compound	symmetry	case	theory	maximum host-atom displacement [Å]
V3N2	R-3c	neutral N interstitial, 40-atom cell	r²SCAN	0.160